Calculated properties

With PBEsol on HSE06 geometries, we obtain for Ca on the In site in bixbyite In2O3 (charge +1, spin 1, on the In site with 6 O at a mean 2.18 Å, about Ci symmetry, nucleus: In with 6 O at 2.14 to 2.20 Å, 2.15 Å from the atom with the most spin, mean of 2 alike) (remark: a lower, rearranged state exists; the isotropic part lacks core polarization) an indium-115 isotropic HFC constant of -60.5 MHz and an axial component of the ¹¹⁵In hyperfine tensor, (A∥ − a_iso)/2 of -1.00 MHz.

Calculations on F on O's site next to interstitial F in InGaZnO4 in P2/m (Ga and Zn ordered in rows, charge +1, spin 1/2, on the O site with 2 Ga and 2 Zn at a mean 1.99 Å, about C1 symmetry, nucleus: In with 6 O at 2.16 to 2.23 Å, 5.15 Å from the atom with the most spin) with hybrid DFT (HSE06) (remark: the isotropic part lacks core polarization) yield an indium-115 isotropic HFC constant of -8.83 MHz and an axial component of the ¹¹⁵In hyperfine tensor, (A∥ − a_iso)/2 of -0.19 MHz.